{"compound": "NaCuZn2Cl6", "space_group": "C2/c", "method": "r²SCAN+rVV10", "cell volume per atom [Å^3/atom]": 23.2}
{"compound": "KTaTeO6", "space_group": "P-31c", "method": "r2SCAN", "cell volume per atom [Å^3/atom]": 15.9}
{"compound": "orthorhombic FeY2B6", "space_group": "Pbam, #55", "method": "r2SCAN", "cell volume per atom [Å^3/atom]": 10.3}
{"compound": "tetragonal CuAgF3", "space_group": "I4/mmm, #139", "method": "r2SCAN", "cell volume per atom [Å^3/atom]": 12.6}
{"compound": "Ca2TaN3", "space_group": "Cmce", "method": "r2SCAN", "cell volume per atom [Å^3/atom]": 15.6}
{"compound": "La3Sc4Ga4", "space_group": "Immm", "method": "r2SCAN", "cell volume per atom [Å^3/atom]": 25.2}
{"compound": "rhombohedral Y8GeTe3Se3", "space_group": "R-3m, #166", "method": "r²SCAN+rVV10", "cell volume per atom [Å^3/atom]": 27.5}
{"compound": "tetragonal PdFeHf2", "space_group": "P4/mmm, #123", "method": "r2SCAN", "cell volume per atom [Å^3/atom]": 17.1}
{"compound": "monoclinic Au2LaCa", "space_group": "P2_1/m, #11", "method": "r2SCAN", "cell volume per atom [Å^3/atom]": 26.4}
{"compound": "monoclinic AlBi2S4Br", "space_group": "C2/m, #12", "method": "r²SCAN+rVV10", "cell volume per atom [Å^3/atom]": 23.7}
{"compound": "orthorhombic AuCdRbSe2", "space_group": "Cmme, #67", "method": "r²SCAN+rVV10", "cell volume per atom [Å^3/atom]": 28.5}
{"compound": "AcRuO4Cl", "space_group": "C2/m", "method": "r2SCAN", "cell volume per atom [Å^3/atom]": 20.6}